## IrSn4, (100) film, about 13 Å thick, with Pb for the outermost Sn
HSE06 results
calculated bandgap energy: 0.0 eV

## RuCo4Ni2 in I4mm, (100) surface, 6.3 Å film
PBEsol results
mean nearest-neighbour (NN) spacing: 2.365 Å
slab thickness d between the centres of the outermost atoms: 5.902 Å
shortest interatomic distance: 2.284 Å